formula	symmetry	case	functional	remark	result
Al₃V intermetallic	I4/mmm	aluminum-on-vanadium-site plus vanadium monovacancy pair, D022 structure	r²SCAN + transition-state theory with r²SCAN vibrations	this method missed its lab check on diffusion in compounds; uses lower magnetic states in which it wasn't relaxed	log₁₀(Dd / cm² s⁻¹) of the defect itself at 300 °C, perpendicular to the c axis -36.0
surface Pd vacancy on Pd-terminated Pd₂Si(101̄1) (Fe₂P structure)	-	ideal cut, lowest-energy termination	r²SCAN + transition-state theory with r²SCAN vibrations	this method missed its lab check on pure metals' adatoms; the vibrations may not be converged with the k-points; a lower path may exist; the crystal distorts easily, so it may depend on the cell; may be far off, as the crystal is nearly unstable; the path runs obliquely to this direction	log₁₀(D⊥ / cm² s⁻¹) of the defect at 300 °C, perpendicular to [010] -15.9; log10 of the mass-transfer surface diffusivity δs·Ds in cm^3/s across [010] at 100 °C, stoichiometric composition -37.2; log10 of the mass-transfer surface diffusivity δs·Ds in cm^3/s across [010] at 300 °C, stoichiometric composition -27.4; log10 of the mass-transfer surface diffusivity δs·Ds in cm^3/s across [010] at 400 °C, stoichiometric composition -24.7
rhodium silicide RhSi	P2₁3	silicon-on-rhodium-site plus rhodium monovacancy pair	r²SCAN + transition-state theory with r²SCAN vibrations	this method missed its lab check on diffusion in compounds; a lower path may exist	log10 of the defect diffusion coefficient in cm²/s at 300 °C -24.9
surface vacancy V_Au on Al/Au-terminated AuAl(101̄) (P21/m structure)	-	ideal cut, lowest-energy termination, cell with β = 92°	RPBE + transition-state theory with r²SCAN vibrations	the same calculation in r2SCAN missed its lab check on pure metals' adatoms; a lower path may exist; this ideal face wouldn't be stable in equilibrium	log10 D_defect (cm²/s) at 300 °C, ∥ [010] -5.2; log10 of the surface-layer thickness–diffusivity product for mass transport (δD, cm^3 s^-1), 100 °C, along [010], at exact stoichiometry -23.4; log10 of the surface-layer thickness–diffusivity product for mass transport (δD, cm^3 s^-1), 300 °C, along [010], at exact stoichiometry -19.0; log10 of the surface-layer thickness–diffusivity product for mass transport (δD, cm^3 s^-1), 400 °C, along [010], at exact stoichiometry -17.7